Simulation summary

We ran r²SCAN on wurtzite boron nitride and found that its electron DOS mass is 0.67 mₑ, its hole DOS mass is 1.49 mₑ, its smallest principal value of the conduction-band effective mass tensor is 0.30 mₑ, its heaviest principal electron mass is 0.50 mₑ, its absolute CBM offset between spin channels is 0.00 eV and its smallest energy separation to the next band among states near the valence band maximum is 0.00 eV.

We ran r²SCAN on Th3SbN3 (P42/mnm, No. 136) and found that its formation energy from the elements is -1.8 eV per atom.

We ran RPBE on the (10-10) surface of Cu3In (P63/mmc) (slab: large) (remark: relaxed again to a volume 8% larger than its try's) and found that its H adsorption energy (RPBE) is -0.02 eV, its DFT-RPBE CH3 adsorption energy is 1.21 eV and its E_ads(H) − E_ads(CH3) (RPBE) is -1.24 eV.

We ran r2SCAN+rVV10 on GdIn11Ge6Te35Se (P1, No. 1) and found that its mean atomic volume is 37 Å³/atom.

We ran r2SCAN+rVV10 on the Ba6SnO2(11-2) surface (C2/m, No. 12) and found that its electron work function is 2.3 eV.

We ran r²SCAN on the (011) surface of Y2IrO6 (P21/c) and found that its E_surf is 0.8 J/m².

When Ni2Pd4GaSi5 (Pmc21, No. 26) is calculated with r²SCAN, the ρ is 7.45 g/cm^3, the E_coh is 4.83 eV per atom and the N(E_F) is 0.248 per eV per atom.

We ran PBE0 on Ba10(O2)(PO4)6 (P-1, No. 2) and found that its net spin moment is 0.0 μ_B/atom.

We ran r²SCAN on TmRh2Ge2 (I4/mmm, No. 139) and found that its mean atomic volume is 17 Å³/atom.

We ran HSE on kesterite Cu2BeSnSe4 and found that its calculated band-gap energy is 1.2 eV.

We ran r2SCAN+rVV10 on BaCHF2 (P-3) and found that its shear modulus G is 23 GPa and its modulus of elasticity in tension is 61 GPa.

When the Li2WReN4(100) surface (Pmma, No. 51) is calculated with r²SCAN, the E_surf is 1.2 J/m².

We ran r2SCAN+rVV10 on ordered Ta5Te2.5Se6.5 (Cmc21, No. 36) and found that its B_0 is 64 GPa.

We ran the study of a defect (r2SCAN+rVV10, against HSE06's band edges) on a substitutional B impurity at the C site in RbScAl4CTeSe5 (Cm, No. 8) and found that its defect formation energy (DFE) with E_F at the center of the band gap, under defect-favoring growth conditions is 0.78 eV.

When ordered Mg0.5Cd0.5S (P212121, No. 19) is calculated with r2SCAN+rVV10, the formation energy from the elements is -1.2 eV per atom.

When the (201) surface of Mo2GeB2 (P4/mbm) is calculated with r²SCAN, the electron work function is 4.3 eV.

We ran r2SCAN+rVV10 on Mg3Be4Te7 (P21, No. 4) and found that its B_0 is 50 GPa.

When Pd5Ge2 (C2/c) is calculated with r²SCAN, the formation energy from the elements is -0.4 eV per atom.

When Hg3Sc7N6 (P-3m1, No. 164) is calculated with r²SCAN, the calculated band-gap energy is 0.0 eV.

When MgNiIn (F-43m) is calculated with r²SCAN, the shear modulus G is 27 GPa and the modulus of elasticity in tension is 72 GPa.

When K on Ba's site in Ba2OTe (P4/nmm) is calculated with the study of a defect (r2SCAN, against HSE06's band edges, with one trapped carrier's self-interaction removed), the defect formation energy (DFE) with E_F at the center of the band gap, under defect-favoring growth conditions is 0.40 eV.

When the CaNi4B(10-11) surface (P6/mmm, No. 191) is calculated with GGA-PBEsol, the E_surf is 2.0 J/m².

We ran r²SCAN on aluminum phosphide (P6cc, No. 184) and found that its ε_elec from r2SCAN is 6.22. Measurements on AlP (zinc-blende, F-43m) find an electronic permittivity of 7.5.

We ran r²SCAN on BaNi5Ga3 (Pmma, No. 51) and found that its shear modulus G is 41 GPa and its modulus of elasticity in tension is 103 GPa.